Simulation summary

1. gaseous SnMe2(OH)⁻, singlet, anion of: hydroxodimethyltin: ωB97X-D3(BJ) zero-point energy EZP 2.238 eV
2. gaseous NbF2Cl2⁻, triplet, anion of: dichlorodifluoroniobium: ωB97X-D3(BJ) (remark: a ground state's spin is unsure) zero-point energy EZP 0.141 eV, harmonic wavenumber of the lowest-frequency vibration 58 1/cm, highest normal-mode frequency (harmonic) 577 1/cm
3. gaseous PO2H⁻, doublet, anion of: hydridodioxophosphorus: ωB97X-D3(BJ) zero-point energy EZP 0.405 eV
4. gaseous CHFClBr, name: bromochlorofluoromethane: ωB97X-D3(BJ) zero-point energy EZP 0.582 eV, harmonic wavenumber of the lowest-frequency vibration 230 1/cm, highest normal-mode frequency (harmonic) 3183 1/cm
5. gaseous SiCl3(OSiH3)⁺, doublet, cation of: trichloro(siloxy)silane: ωB97X-D3(BJ) zero-point energy EZP 0.940 eV
6. gaseous ReO2Me⁺, doublet, cation of: methyldioxorhenium: ωB97X-D3(BJ) zero-point energy EZP 1.141 eV, harmonic wavenumber of the lowest-frequency vibration 71 1/cm, highest normal-mode frequency (harmonic) 3163 1/cm
7. gaseous SnFBr2, name: dibromofluorotin: ωB97X-D3(BJ) zero-point energy EZP 0.091 eV
8. gaseous Si2H6⁻, doublet, anion of: disilane: ωB97X-D3(BJ) (remark: the ion is at best metastable) zero-point energy EZP 1.210 eV, harmonic wavenumber of the lowest-frequency vibration 183 1/cm, highest normal-mode frequency (harmonic) 2096 1/cm
9. gaseous n-C5H12, name: pentane: ωB97X-D3(BJ) zero-point energy EZP 4.398 eV
10. gaseous InCl(OEt), name: chloro(ethoxo)indium: ωB97X-D3(BJ) zero-point energy EZP 1.925 eV
11. gaseous C3F8⁻, doublet, much stretched, anion of: octafluoropropane: ωB97X-D3(BJ) (remark: the ion is at best metastable) zero-point energy EZP 1.015 eV
12. gaseous HfCl(NH2)3⁻, doublet, anion of: triamidochlorohafnium: ωB97X-D3(BJ) (remark: the ion is at best metastable) zero-point energy EZP 2.002 eV